* Bi2WO4(TeO3)2 (space group C2/c): DD-r²SCANH with spin-orbit coupling excess of the smallest direct bandgap over the fundamental bandgap at the DD-r2SCANH level 0.17 eV
* Ag2CdSnTe4 (space group I-4): DFT (r2SCAN) ε_elec from r2SCAN 11.20
* CaGa2Te4 (space group Cccm): hybrid DFT (HSE06) calculated direct band gap 1.18 eV, calculated SOC-corrected band gap 0.79 eV
* BiTiNbO6 (space group Pna21): DFT (r2SCAN) modulus of rigidity (G) 78 GPa, modulus of elasticity in tension 196 GPa
* La3BiTe2 (space group Cmmm): r²SCAN+rVV10 formation energy -1.68 eV/atom
* Li2MgSnS4 (space group Pmn21), (010) slab: DFT (r2SCAN) surface energy 0.25 J/m²
* chalcopyrite In0.5Al0.5As: DFT (r2SCAN) formation energy -0.51 eV/atom
* Cu7Ag (space group Pmmm), (013) surface: DFT (r2SCAN) E_vac − E_F 4.65 eV